Simulation summary

According to BEEF-vdW, GaBiO$_{2}$ in C2/m has a DOS within ~0.4 eV of E$_{F}$ of 0.121 states/eV per atom.

At the SevenNet-0 (machine-learned potential) level, BaCo6As2 in P4/mmm shows a cell volume per atom of 15.6 Å3/atom.

According to r2SCAN, FeTi$_{2}$Si$_{2}$ in Immm has a cell length a of 3.632 angstrom, a lattice parameter b of 4.953 angstrom, a lattice constant c of 7.616 angstrom, a density of 5.037 g/cm³, a mean nearest-neighbour distance of 2.381 angstrom and a d$_{min}$(Si–first shell) of 2.234 angstrom.

At the optB88-vdW level, YSc4AlN6 in P3m1 (remark: doubtful: it includes the strain energy of another functional's geometry) shows a formation energy of -2.22 eV per atom.

According to PBEsol, Zr$_{2}$Ru$_{3}$PdSi$_{2}$Ge in Amm2 (remark: doubtful: the average over energy may be far from the value at the Fermi level itself, and can even change the other way) has a DOS within ~0.2 eV of E$_{F}$ of 0.645 states/eV per atom.

According to r2SCAN, Pt2Si in P-62m (+6.75% shear strain between [1-100] and [0001]) has a mean nearest-neighbour distance of 2.415 angstrom, a d$_{min}$(Pt–first shell) of 2.365 angstrom and a maximum first-shell Pt–neighbour separation r$_{max}$ of 2.966 angstrom.

According to r2SCAN, Ti5Mn4Cu in P4/mmm has a calculated band gap of 0.00 eV.

At the r2SCAN level, Sc$_{4}$SbS$_{2}$ in Cmcm (ε$_{biax}$ = -4.5% in the (001) plane, all other strains zero) (remark: doubtful) shows a strain energy of 58.91 meV atom⁻¹.

At the HSE06 level, Cd$_{4}$HgS$_{4}$Te in Imm2 shows a calculated E$_{g}$^dir of 1.200 eV.

At the mTASK level, Pb$_{4}$Hf$_{3}$O$_{10}$ in I4/mmm shows an electron effective mass of 0.44 mₑ.

At the AM05 level, Ba$_{2}$Ag$_{4}$InSi$_{3}$ in P-4m2 shows a cell volume per atom of 22.4 Å3/atom.

According to r2SCAN, Ti3Ag3Au in Cmmm (-2.4% biaxial strain in the (010) plane) has a magnetic moment per atom of 0.13 μB per atom.